Relaxed structures from a DFT study of As on N's site at the threading screw (c-type) dislocation in AlN (P63mc)

They can include metastable forms and reference structures, such as a clean host or a free molecule. Learned potentials proposed many of the starting structures, and made any amorphous part.

The defect in the dipole's cell (Al336AsN335), relaxed in r2SCAN:
672
Lattice="17.0646 -18.8737 2.4891 20.2065 18.8737 -2.4891 0 0 9.9566" pbc="T T T"
N 26.645 11.668 -1.418
N 15.86 14.331 -1.362
N 17.379 11.675 -1.34
N 20.458 11.694 -1.211
N 23.553 11.688 -1.238
N 18.915 14.408 -1.122
N 22.013 14.4 -1.064
Al 14.229 9.891 -1.017
Al 26.672 9.865 -0.869
Al 15.794 7.226 -0.815
Al 17.349 9.888 -0.765
Al 15.804 12.548 -0.841
N 20.471 17.109 -0.83
Al 25.11 7.183 -0.727
Al 20.448 9.891 -0.651
Al 23.559 9.884 -0.686
Al 25.121 12.57 -0.679
Al 18.891 7.194 -0.635
Al 21.997 7.194 -0.603
Al 18.899 12.59 -0.635
Al 22.009 12.583 -0.582
Al 17.346 15.287 -0.552
Al 17.334 4.507 -0.54
Al 23.546 4.5 -0.479
Al 20.435 4.501 -0.44
Al 20.46 15.28 -0.415
Al 18.881 1.81 -0.206
Al 21.976 1.807 -0.181
Al 25.072 1.805 -0.237
N 4.928 4.513 -0.12
Al 1.827 0.886 0.062
Al 4.913 0.882 0.074
Al 36.003 0.887 0.091
N 7.986 4.621 0.092
Al 14.11 -0.926 0.208
Al 23.535 -0.88 0.175
Al 7.948 0.925 0.243
Al 32.832 0.959 0.159
N 9.337 2.08 0.172
N 32.838 4.518 0.153
Al 26.667 -0.923 0.365
N 9.597 7.214 0.406
Al 15.761 -3.584 0.502
Al 6.463 3.597 0.471
N 11.066 -4.514 0.599
Al 25.076 -3.589 0.579
N 11.158 4.512 0.591
N 11.15 9.896 0.554
N 29.794 -4.511 0.7
Al 11.062 1.495 0.675
N 29.692 4.456 0.68
Al 12.661 -3.538 0.826
Al 31.334 3.489 0.823
Al 7.98 6.353 0.807
N 12.705 7.209 0.766
Al 26.617 -6.308 0.917
Al 9.45 3.775 0.881
N 28.184 7.172 0.889
N 14.256 9.896 0.884
Al 28.145 -3.661 0.986
N 12.867 1.965 1.042
N 26.633 9.864 1.031
N 7.98 -4.498 1.052
N 31.538 -1.944 1.123
Al 29.824 -1.269 1.138
N 14.273 4.557 1.107
N 15.81 7.212 1.086
N 17.361 9.895 1.134
N 15.819 12.58 1.058
Al 11.128 -6.299 1.176
N 9.566 -1.745 1.217
N 26.585 4.502 1.172
Al 11.115 6.309 1.172
N 25.069 7.189 1.169
N 20.446 9.896 1.25
N 23.538 9.894 1.215
N 25.094 12.588 1.224
Al 9.57 -9.01 1.316
Al 29.738 -6.302 1.285
N 4.907 -4.484 1.338
Al 29.78 6.246 1.268
N 18.892 7.183 1.265
N 21.983 7.186 1.298
Al 12.669 9.001 1.325
N 18.908 12.607 1.266
N 22 12.6 1.318
N 17.362 15.312 1.347
N 17.333 4.475 1.36
N 23.518 4.478 1.423
Al 8.017 -6.313 1.549
Al 9.566 -3.628 1.506
N 6.438 -1.782 1.519
N 28.004 1.805 1.494
N 20.425 4.475 1.461
Al 28.222 8.963 1.469
Al 14.227 11.685 1.471
N 20.461 15.304 1.484
Al 31.349 -3.695 1.603
N 34.437 -1.735 1.566
N 15.754 1.748 1.595
Al 12.697 3.683 1.565
Al 14.23 6.347 1.584
Al 15.785 9.007 1.626
N 3.364 -1.774 1.651
N 18.859 1.769 1.694
N 21.952 1.771 1.721
N 25.001 1.772 1.661
Al 28.155 3.647 1.675
Al 26.645 6.306 1.665
Al 25.099 8.983 1.729
Al 26.654 11.64 1.665
Al 17.346 11.682 1.742
Al 15.796 14.359 1.724
Al 17.326 6.298 1.825
Al 18.89 8.989 1.806
Al 21.995 8.991 1.843
Al 23.554 11.682 1.841
Al 6.473 -3.617 1.909
Al 15.76 3.607 1.928
Al 20.433 6.295 1.931
Al 23.54 6.298 1.887
Al 20.447 11.689 1.866
N 17.293 -0.931 2.007
N 20.419 -0.923 2.012
N 1.824 0.925 1.961
N 4.918 0.928 1.98
N 35.988 0.937 1.984
Al 25.08 3.615 2.02
Al 18.894 14.388 1.953
Al 22.006 14.378 2.013
Al 3.364 -3.604 2.062
N 14.086 -0.979 2.128
N 23.54 -0.927 2.075
N 7.954 0.936 2.107
N 32.799 1.019 2.087
Al 18.867 3.602 2.097
Al 21.973 3.603 2.125
N 26.676 -0.961 2.244
Al 7.891 -0.892 2.216
Al 32.866 -0.873 2.192
Al 10.676 -0.727 2.199
Al 29.313 0.681 2.225
Al 14.121 0.945 2.199
Al 20.458 17.071 2.249
N 18.888 -14.367 2.308
N 18.865 -3.61 2.276
N 21.981 -3.61 2.307
Al 4.904 -0.914 2.322
Al 35.983 -0.9 2.335
N 15.77 -14.359 2.382
N 15.746 -3.621 2.397
Al 1.815 -0.908 2.35
Al 17.298 0.909 2.355
Al 20.404 0.911 2.402
Al 23.485 0.916 2.422
Al 26.492 0.907 2.352
N 10.975 0.99 2.433
N 6.482 3.622 2.377
N 17.325 -11.681 2.496
N 20.435 -11.672 2.476
N 18.877 -8.985 2.518
N 17.315 -6.299 2.496
N 20.427 -6.291 2.453
N 25.093 -3.618 2.476
N 23.528 -11.638 2.604
N 15.767 -9.002 2.624
N 21.983 -8.971 2.559
N 23.542 -6.294 2.561
N 14.205 -11.675 2.667
N 25.1 -8.984 2.746
N 14.203 -6.346 2.69
N 12.633 -3.689 2.731
Al 15.732 -1.771 2.738
Al 18.859 -1.782 2.685
Al 21.971 -1.782 2.716
Al 3.372 1.785 2.654
Al 34.436 1.799 2.71
N 9.555 3.697 2.739
N 31.294 3.674 2.739
N 8.026 6.33 2.707
Al 17.335 -15.287 2.84
Al 20.435 -15.292 2.836
N 26.647 -6.314 2.814
Al 25.086 -1.782 2.845
Al 6.446 1.785 2.764
N 12.636 -9.003 2.876
Al 20.42 -4.476 2.934
N 28.179 -3.662 2.888
Al 14.231 -15.28 2.978
Al 18.884 -12.592 3.016
N 11.067 -11.695 2.976
Al 17.32 -4.48 2.977
Al 23.52 -4.478 3.036
N 29.787 -1.153 3.004
Al 9.496 1.85 3.037
Al 4.917 4.489 2.955
Al 15.782 -12.59 3.107
Al 21.976 -12.583 3.072
Al 17.335 -9.896 3.135
Al 20.428 -9.883 3.107
Al 18.878 -7.183 3.076
Al 21.971 -7.173 3.113
N 11.08 -6.314 3.077
N 11.156 6.284 3.073
Al 23.514 -9.864 3.229
N 9.53 -9.004 3.214
Al 15.787 -7.209 3.192
N 29.772 -6.297 3.182
Al 14.237 -4.547 3.179
Al 7.981 4.526 3.224
Al 32.9 4.529 3.191
N 29.732 6.283 3.171
N 12.702 8.98 3.226
Al 12.673 -12.59 3.344
Al 14.23 -9.895 3.311
Al 25.067 -7.19 3.297
Al 26.593 -4.517 3.314
Al 12.723 -1.967 3.322
Al 28.188 -1.863 3.343
Al 31.366 1.934 3.279
N 7.957 -6.341 3.449
N 9.425 -3.733 3.376
N 28.189 8.973 3.37
N 14.256 11.678 3.371
Al 26.629 -9.873 3.484
Al 12.675 -7.215 3.472
N 31.353 -3.629 3.482
N 12.664 3.523 3.462
N 28.051 3.735 3.539
N 14.243 6.276 3.478
Al 9.563 7.198 3.477
N 15.803 8.981 3.525
Al 11.118 -9.915 3.612
Al 28.179 -7.188 3.603
N 26.595 6.329 3.567
N 25.074 8.992 3.629
Al 11.116 9.891 3.635
N 17.365 11.68 3.641
N 26.634 11.659 3.566
N 15.828 14.366 3.621
Al 11.099 -4.526 3.664
Al 11.072 4.501 3.689
Al 29.747 4.494 3.743
N 17.34 6.272 3.724
N 18.9 8.978 3.705
N 21.99 8.987 3.745
N 23.547 11.696 3.742
Al 9.565 -7.224 3.834
Al 29.733 -4.514 3.765
N 6.433 -3.582 3.819
N 10.964 -1.378 3.799
N 29.601 1.383 3.845
N 15.776 3.564 3.819
N 20.434 6.276 3.831
N 23.522 6.283 3.789
N 20.453 11.695 3.768
N 25.053 3.589 3.927
Al 12.658 7.196 3.857
N 18.908 14.405 3.856
N 22.011 14.404 3.915
N 3.347 -3.576 3.962
N 18.872 3.575 3.995
N 21.966 3.576 4.025
Al 28.217 7.185 3.959
Al 14.221 9.888 3.962
Al 31.224 -1.829 4.131
N 7.912 -0.872 4.064
N 32.85 -0.84 4.088
N 14.111 0.864 4.114
Al 26.662 9.865 4.113
Al 15.788 12.567 4.129
N 20.471 17.106 4.148
Al 7.969 -4.605 4.167
Al 9.29 -2.065 4.2
N 1.81 -0.878 4.25
N 4.893 -0.879 4.222
N 35.978 -0.871 4.23
N 17.294 0.876 4.247
N 26.514 0.874 4.219
Al 14.188 4.49 4.16
Al 15.769 7.195 4.163
Al 17.336 9.885 4.212
N 20.405 0.881 4.3
N 23.49 0.882 4.319
Al 12.439 1.763 4.27
Al 27.946 2.027 4.327
Al 26.597 4.594 4.291
Al 18.876 7.192 4.341
Al 25.083 7.217 4.256
Al 20.441 9.892 4.327
Al 23.548 9.896 4.295
Al 18.894 12.589 4.343
Al 25.118 12.576 4.3
Al 4.905 -4.509 4.417
Al 17.301 4.497 4.435
Al 21.983 7.199 4.376
Al 22.005 12.587 4.398
Al 17.34 15.283 4.427
Al 20.417 4.502 4.537
Al 23.52 4.511 4.499
N 15.796 -1.827 4.634
N 18.881 -1.811 4.584
N 21.986 -1.81 4.615
Al 34.383 -1.794 4.625
N 3.408 1.814 4.553
Al 15.692 1.803 4.613
N 34.521 1.857 4.593
Al 20.457 15.28 4.564
N 17.331 -15.251 4.739
N 20.441 -15.259 4.736
Al 3.357 -1.81 4.736
Al 6.44 -1.814 4.656
N 25.111 -1.811 4.741
N 6.537 1.811 4.665
N 20.434 -4.495 4.834
Al 18.842 1.81 4.764
Al 21.949 1.816 4.805
Al 25.031 1.831 4.763
N 14.217 -15.229 4.871
N 18.887 -12.571 4.916
N 17.326 -4.507 4.876
N 23.551 -4.494 4.938
N 9.719 1.857 4.896
N 4.955 4.505 4.858
N 15.772 -12.563 5.007
N 21.994 -12.566 4.974
N 17.334 -9.89 5.035
N 20.439 -9.878 5.007
N 18.883 -7.191 4.977
N 21.992 -7.182 5.014
Al 1.849 0.887 5.039
Al 36.041 0.897 5.049
Al 17.341 -17.082 5.141
N 23.544 -9.869 5.128
N 15.787 -7.228 5.09
N 14.262 -4.621 5.075
Al 17.334 -0.883 5.08
Al 20.425 -0.882 5.088
Al 23.522 -0.879 5.141
Al 4.954 0.88 5.064
N 31.64 2.114 5.111
N 8.068 4.52 5.114
N 32.943 4.64 5.085
N 12.654 -12.536 5.233
N 14.212 -9.877 5.209
N 25.102 -7.195 5.196
N 26.651 -4.515 5.21
N 12.908 -2.083 5.156
Al 14.296 -0.929 5.233
Al 8.145 0.92 5.172
Al 33.033 0.951 5.18
N 28.245 -1.804 5.257
Al 26.607 -0.847 5.323
Al 18.889 -14.39 5.386
N 26.663 -9.883 5.383
N 12.646 -7.215 5.375
Al 18.879 -3.578 5.356
Al 21.977 -3.576 5.387
N 9.613 7.205 5.375
Al 15.789 -14.385 5.463
N 11.088 -9.901 5.514
N 28.216 -7.198 5.504
Al 20.429 -6.275 5.532
Al 15.784 -3.599 5.463
Al 6.489 3.581 5.467
N 11.154 9.899 5.534
Al 17.341 -11.692 5.574
Al 20.433 -11.684 5.554
Al 18.885 -8.984 5.595
Al 21.976 -8.972 5.64
Al 17.336 -6.287 5.571
Al 23.528 -6.275 5.64
N 11.086 -4.515 5.564
Al 25.075 -3.571 5.564
Al 29.954 1.507 5.633
N 11.18 4.508 5.582
N 29.732 4.485 5.633
Al 14.237 -11.678 5.739
Al 23.517 -11.666 5.692
Al 15.796 -9.005 5.703
N 9.535 -7.214 5.735
N 29.772 -4.52 5.659
Al 11.18 -1.506 5.653
Al 25.077 -8.982 5.826
Al 14.263 -6.357 5.782
Al 9.586 3.529 5.803
Al 31.475 3.799 5.841
Al 8.023 6.298 5.778
N 12.702 7.201 5.753
Al 26.622 -6.294 5.892
Al 12.793 -3.781 5.862
Al 28.161 -3.617 5.929
N 28.187 7.185 5.862
N 14.254 9.898 5.861
Al 12.676 -9.007 5.953
N 9.375 -1.971 6.013
N 14.261 4.49 6.042
N 26.644 9.886 6.013
N 15.817 12.587 6.028
Al 11.123 -11.697 6.062
Al 11.126 -6.315 6.141
N 7.967 -4.562 6.072
N 31.302 -1.869 6.074
N 15.803 7.196 6.058
N 17.357 9.892 6.11
N 12.676 1.736 6.21
N 28.147 1.854 6.186
N 26.619 4.511 6.194
Al 11.114 6.29 6.162
Al 29.778 6.269 6.248
N 18.892 7.184 6.242
N 25.08 7.194 6.157
N 20.448 9.896 6.228
N 23.542 9.898 6.195
N 18.909 12.605 6.244
N 25.105 12.599 6.2
Al 9.572 -9.008 6.292
Al 29.728 -6.295 6.266
N 4.904 -4.476 6.317
Al 29.693 -1.073 6.333
N 17.333 4.481 6.338
N 21.987 7.186 6.277
Al 12.671 8.996 6.304
N 22.006 12.602 6.298
N 17.37 15.315 6.333
N 20.432 4.477 6.439
N 23.528 4.476 6.399
Al 28.227 8.975 6.448
Al 14.227 11.688 6.446
Al 9.543 -3.691 6.535
Al 31.294 -3.646 6.522
N 34.415 -1.763 6.523
N 15.805 1.778 6.517
Al 12.676 3.618 6.496
Al 14.224 6.304 6.537
N 20.469 15.303 6.463
Al 8.011 -6.352 6.552
N 3.376 -1.77 6.637
N 6.486 -1.752 6.552
Al 15.78 8.998 6.599
Al 26.676 11.674 6.643
N 18.879 1.774 6.665
N 21.98 1.775 6.703
N 25.098 1.766 6.659
Al 28.197 3.616 6.65
Al 26.661 6.316 6.663
Al 25.108 8.993 6.71
Al 17.346 11.68 6.718
Al 15.808 14.35 6.7
Al 17.327 6.3 6.803
Al 18.89 8.99 6.783
Al 21.999 8.993 6.822
Al 20.451 11.689 6.844
Al 23.564 11.687 6.819
Al 6.478 -3.611 6.888
N 1.859 0.926 6.938
N 36.061 0.938 6.949
Al 15.767 3.612 6.905
Al 20.436 6.297 6.909
Al 23.546 6.298 6.866
Al 18.902 14.385 6.933
N 17.375 -17.049 7.036
Al 3.366 -3.6 7.045
N 17.332 -0.929 6.986
N 20.428 -0.921 6.99
N 23.52 -0.925 7.039
N 4.966 0.93 6.958
N 33.107 0.951 7.025
Al 25.095 3.614 7.003
Al 22.018 14.38 6.991
N 14.291 -0.943 7.099
Al 32.864 -0.871 7.139
N 30.431 0.521 7.072
N 8.168 0.976 7.092
Al 18.875 3.605 7.072
Al 21.983 3.606 7.108
Al 8.117 -0.95 7.161
N 26.58 -0.912 7.203
Al 11.573 0.708 7.187
Al 14.355 0.885 7.21
Al 20.481 17.073 7.223
N 18.905 -14.367 7.286
N 18.877 -3.61 7.257
N 21.985 -3.608 7.287
Al 1.824 -0.907 7.328
Al 4.94 -0.911 7.305
Al 35.977 -0.898 7.295
Al 17.338 0.913 7.329
Al 26.7 0.969 7.344
N 15.797 -14.351 7.362
N 20.434 -6.294 7.432
N 15.767 -3.623 7.37
N 11.265 -1.008 7.418
Al 20.427 0.913 7.378
Al 23.537 0.916 7.39
N 6.505 3.62 7.362
N 17.339 -11.675 7.474
N 20.449 -11.676 7.455
N 18.885 -8.986 7.496
N 21.993 -8.98 7.539
N 17.325 -6.301 7.472
N 23.546 -6.294 7.539
N 25.094 -3.602 7.462
N 23.555 -11.668 7.588
N 14.234 -11.636 7.639
N 15.778 -8.989 7.603
Al 3.403 1.785 7.629
N 25.106 -8.988 7.724
N 14.219 -6.332 7.683
N 12.689 -3.704 7.721
Al 18.878 -1.781 7.669
Al 21.97 -1.778 7.698
Al 6.52 1.768 7.699
Al 34.554 1.797 7.736
N 9.614 3.682 7.708
N 31.342 3.677 7.678
N 8.041 6.342 7.669
Al 17.354 -15.286 7.82
Al 20.453 -15.292 7.814
N 26.651 -6.311 7.788
N 28.192 -3.653 7.812
Al 15.801 -1.788 7.761
Al 25.044 -1.757 7.827
Al 14.26 -15.265 7.948
N 12.642 -8.991 7.855
Al 20.426 -4.479 7.913
Al 31.586 1.816 7.862
Al 4.93 4.483 7.937
Al 18.894 -12.592 7.995
N 11.084 -11.679 7.968
N 11.085 -6.289 8.043
Al 17.332 -4.486 7.952
Al 23.523 -4.478 8.015
Al 12.749 -1.86 8.027
Al 15.795 -12.579 8.081
Al 21.99 -12.591 8.055
Al 17.342 -9.892 8.115
Al 20.435 -9.887 8.086
Al 18.884 -7.185 8.055
Al 21.978 -7.178 8.091
N 11.161 6.307 8.063
Al 23.528 -9.882 8.206
N 9.534 -8.985 8.193
Al 15.798 -7.201 8.18
N 29.773 -6.268 8.169
Al 14.265 -4.53 8.207
Al 27.992 -1.866 8.2
Al 8.01 4.541 8.153
Al 32.914 4.502 8.219
N 29.73 6.226 8.15
N 12.708 8.993 8.203
Al 12.722 -12.523 8.335
Al 14.243 -9.872 8.292
Al 25.071 -7.193 8.273
Al 26.602 -4.515 8.281
Al 9.526 1.96 8.296
N 28.194 8.954 8.349
N 14.267 11.677 8.346
Al 12.678 -7.202 8.447
N 7.996 -6.282 8.447
N 31.354 -3.573 8.437
N 9.576 -3.532 8.432
N 12.819 3.726 8.365
N 14.285 6.332 8.438
Al 26.634 -9.881 8.46
Al 9.566 7.205 8.46
N 15.817 8.998 8.499
Al 11.122 -9.897 8.595
Al 28.184 -7.181 8.582
N 28.173 3.447 8.563
Al 11.145 4.519 8.649
N 26.637 6.255 8.556
N 25.091 8.972 8.607
Al 11.119 9.893 8.612
Al 11.169 -4.509 8.663
As 29.682 -0.128 8.717
Al 29.805 4.418 8.74
N 17.354 6.281 8.705
N 18.909 8.978 8.683
N 21.998 8.982 8.722
Al 9.581 -7.204 8.825
Al 29.734 -4.475 8.754
N 6.463 -3.568 8.78
N 11.283 1.366 8.782
N 15.809 3.577 8.815
N 20.446 6.275 8.809
N 23.536 6.272 8.764
Al 12.676 7.212 8.823
N 3.364 -3.575 8.943
N 25.071 3.561 8.895
Al 28.232 7.159 8.948
N 32.972 -0.826 9.028
N 18.894 3.574 8.971
N 21.984 3.573 9.006
Al 8.049 -4.497 9.126
N 8.127 -0.868 9.076
N 14.336 0.865 9.057
Al 9.791 -1.772 9.232
N 1.833 -0.878 9.227
N 4.947 -0.877 9.198
N 36.013 -0.865 9.196
N 17.353 0.876 9.228
Al 12.955 2.056 9.187
Al 26.669 4.474 9.246
Al 14.272 4.598 9.16
Al 31.542 -1.894 9.268
N 26.6 0.85 9.258
N 20.431 0.878 9.275
N 23.519 0.867 9.284
Al 4.934 -4.498 9.392
N 3.376 1.815 9.527
Al 6.545 -1.807 9.571
N 18.863 -1.809 9.57
N 21.989 -1.809 9.6
Al 34.45 -1.782 9.616
Al 28.181 1.741 9.585
N 6.454 1.826 9.594
N 34.45 1.828 9.637
N 17.348 -15.251 9.721
N 20.456 -15.258 9.714
Al 3.392 -1.808 9.705
N 15.723 -1.812 9.662
N 25.12 -1.82 9.734
Al 15.803 1.809 9.656
N 31.355 1.912 9.698
N 20.427 -4.494 9.813
N 14.24 -15.238 9.855
N 18.89 -12.568 9.895
N 17.304 -4.499 9.855
N 23.547 -4.5 9.915
N 12.542 -1.864 9.885
N 15.776 -12.557 9.981
N 21.999 -12.569 9.954
N 17.327 -9.88 10.014
N 20.437 -9.877 9.986
N 18.874 -7.186 9.956
N 21.988 -7.182 9.991
Al 17.381 -17.084 10.123
N 23.543 -9.869 10.103
N 15.763 -7.199 10.076
N 14.185 -4.523 10.097
N 28.228 -1.963 10.106
Al 17.303 -0.881 10.069
Al 20.421 -0.883 10.069
N 12.667 -12.555 10.233
N 14.208 -9.876 10.191
N 25.097 -7.201 10.173
N 26.651 -4.544 10.181
N 12.632 -7.209 10.345
Al 18.867 -3.578 10.334
Al 15.801 -14.377 10.438
Al 18.9 -14.387 10.364
N 26.664 -9.879 10.361
Al 21.974 -3.578 10.365
Al 20.436 -11.684 10.532
N 11.084 -9.91 10.493
N 28.22 -7.197 10.482
Al 20.424 -6.273 10.51
Al 17.341 -11.686 10.552
Al 18.882 -8.98 10.574
Al 21.975 -8.972 10.616
Al 17.325 -6.28 10.554
Al 23.525 -6.278 10.618
Al 14.242 -11.678 10.728
Al 23.523 -11.666 10.661
Al 15.785 -8.989 10.684
N 9.539 -7.211 10.722
Al 25.075 -8.984 10.802
Al 14.222 -6.304 10.755
Al 12.67 -9.002 10.932
Al 11.118 -11.714 11.036
N 17.343 -17.055 12.023
